When In6Mg5Sc (Immm, #71) is calculated with r2SCAN meta-GGA, the scandium 3d density of states at the Fermi energy per eV per scandium atom is 1.05, the indium 5s density of states at the Fermi energy per eV per indium atom is 0.081 and the indium 5p density of states at the Fermi energy per eV per indium atom is 0.39.